At the DFT (LDA) level, VCr2 (space group I4/mmm) shows a density of electronic states g(E) within roughly 0.2 eV on either side of the Fermi level of 0.494 states/eV per atom and an average band velocity magnitude at E$_F$ of 5.586 10⁵ m/s. According to r²SCAN+SOC, the (110) surface of MoRhTaTi (space group F$\bar{4}$3m) (11.1 Å thin film) has a density of electronic states g(E) within roughly 0.2 eV on either side of the Fermi level of 0.629 states/eV per atom. According to rev-vdW-DF2, a nanosheet of Se$_6$Sn$_2$Ti (space group C2/m) (layer count 1) has a density of electronic states g(E) within roughly 0.2 eV on either side of the Fermi level of 0.254 states/eV per atom. According to AM05, a film with its surfaces parallel to the (0001) planes of Fe (thickness ≈ 8 Å, In substituted for the outermost Fe) has a density of electronic states g(E) within roughly 0.2 eV on either side of the Fermi level of 0.947 states/eV per atom, a spin polarization near E$_F$ of 3.88 % and a highest spin magnetic moment among all atomic sites of 0.843 μ_B.